First-principles data

Crystal, Functional, Level above the valence edge [eV], Log10 of the hole capture coefficient [cm³/s], Radiative electron capture coefficient [10⁻¹³ cm³/s]
GaN containing carbon as an impurity, VASP (PBE+U), 0.8810, -6.81, 0.485